Ti3Ga in Pmmn, (100) surface, 6.9 Å film
functional: WC
remark: doubtful: it includes the strain energy of another functional's geometry
γ_surf: 2.16 J m⁻²

Ca₂IrRhGa in C2
functional: r²SCAN
Debye characteristic temperature from elastic data: 284.6 K

RuNi₈ in I4/mmm
functional: GGA-PBEsol
average DOS within approximately ±0.4 eV of the Fermi level: 1.474 states/eV per atom
spin polarization ratio near the Fermi energy: -29.67 %
max. atomic spin moment m_s: 0.960 Bohr magnetons

CaIr₂Ge₂ in I4/mmm, Pt incorporated on the Ir sublattice (PtIr), 1 in every 10 substituted
functional: GGA-PBEsol
average DOS within approximately ±0.4 eV of the Fermi level: 0.307 states/eV per atom

MgNi₄O₈ in R3̄m, N incorporated on the O sublattice (NO) (3-fold site), 1 in every 16 substituted
functional: HSE
remark: not the ground state; doubtful
theoretical largest energy gap near the Fermi level: 0.928 eV

Ta₄Nb₂C₃ in P3m1, P incorporated on the C sublattice (PC) (site 1 of 3), 1 in every 12 substituted
functional: r²SCAN
lattice constant a: 3.145 Å
lattice parameter c: 14.91 Å
⟨d⟩ from the doped site to its 6 NNs: 2.326 Å
ΔV_atom/V_atom: 2.009 %

Fe3IrSi4 in R3, Al substituting for Si (next to 6 Fe, 1 Ir and 6 Si), 1 in 16
functional: r²SCAN
lattice constant a: 6.413 Å
lattice parameter c: 7.885 Å
ΔV_atom/V_atom: 0.970 %

Hf₃GaN in Cmcm, neutral N self-interstitial (Nᵢ), 30 atoms per supercell, pure elements as reference
functional: r²SCAN
remark: doubtful
ΔE_f: -1.54 eV